Simulation summary

With r2SCAN meta-GGA, we obtain for a Bi dopant on a Sn site (Bi_{Sn}) in Ba₂Zn₂GeSn in No. 187 (1 in 4) a density of states N(E) averaged over approximately E_F ± 0.4 eV of 0.368 states/eV per atom.

With DFT (PBEsol), we obtain for the (110) surface of BaO6Br2 in C2/c (12.3 Å film) an electron affinity χ of 2.62 eV.

Calculations on an Au dopant on a Be site (Au_{Be}) in Zn₂Be₂STe₃ in No. 115 (1 in 8) with HSE06 hybrid DFT yield a calculated maximum bandgap in the neighbourhood of the Fermi energy of 1.790 eV and a calculated HOMO-LUMO energy gap ΔE_HL of 0.000 eV.

With HSE06 hybrid DFT, we obtain for a (100) slab of BiCaLi in No. 62 (3.8 Å film) a calculated energy gap of 1.38 eV.

Calculations on a (101̄0) slab of Al₃FeZr₃Si₂ in No. 189 (22.8 Å film) with vdW-DF3-opt2 yield a WF of 3.88 eV.

With HSE06 hybrid DFT, we obtain for Sn₅Ag in No. 69 a density of states N(E) averaged over approximately E_F ± 0.4 eV of 0.375 states/eV per atom.

Calculations on a neutral Ge-on-Ca antisite in Ca2RuNiGe2 in P-4m2 (24-atom cell, from the pure elements) with HSE06 hybrid DFT (remark: doubtful: it includes the strain energy of another functional's geometry) yield a ΔE_f of 1.41 eV.

With HSE06 hybrid DFT, we obtain for Sn₂Zn₂P₃As in No. 5 a calculated maximum bandgap in the neighbourhood of the Fermi energy of 1.447 eV and a calculated HOMO-LUMO energy gap ΔE_HL of 1.447 eV.